RPBE predicts that diffusion of the pair of substitutional S and a vacancy on Si sites along the coincidence interface of Si-terminated CoSi2(111) with Ta-terminated WC-type TaN(0001) (coincidence-site match of 7:12 surface cells, θ = 10.9°, TaN strain -2.2%, -2.2%) (remark: the same calculation in r2SCAN missed its lab check; an idealized interface) has a ΔE_seg (reference: same defect in bulk CoSi2, negative = segregation favored) of -1.58 eV. RPBE predicts that diffusion of the interstitial C along the coincidence interface of Si-terminated CoSi2(111) with Si-terminated 3C-SiC(111) (coincidence-site match of 9:13 surface cells, θ = 13.9°, SiC strain 1.5%, 1.5%) (remark: the same calculation in r2SCAN missed its lab check; an idealized interface; the defect's lowest form includes an antisite, and might come apart; some host atoms leave their sites in the lowest form) has a ΔE_seg (reference: same defect in bulk CoSi2, negative = segregation favored) of -1.95 eV. r2SCAN gives diffusion of the Si self-interstitial along the Σ3 (112)[1-10] symmetric tilt grain boundary in fluorite CoSi2 (remark: not checked against measurements; the defect's lowest form includes an antisite, and might come apart) a ΔE_seg (reference: same defect in bulk CoSi2, negative = segregation favored) of 0.10 eV. RPBE predicts that diffusion of the pair of substitutional S and a vacancy on Co sites along the coincidence interface of Si-terminated CoSi2(111) with β-Si3N4(0001) (coincidence-site match of 4:1 surface cells, θ = 0°, Si3N4 strain -1.2%, -1.2%) (remark: the same calculation in r2SCAN missed its lab check; an idealized interface; may depend on the cell's width; depends on the coverage, as the cell is narrow) has a ΔE_seg (reference: same defect in bulk CoSi2, negative = segregation favored) of -0.74 eV.